formula, space group, method, remark, top zone-centre optical mode [cm-1]
Hg2ZnSeTe2, "P3m1, no. 156", PBEsol, without LO-TO splitting, 176